DFT results

crystal  space group  functional  remark  mixing energy relative to Hf3NbO and Hf3TaO in the Pm-3m structure [meV/atom]
Hf9TaNb2O3  P-3m1, #164  r2SCAN meta-GGA  doubtful: the cell and its end members may not have kept one structure  -0.243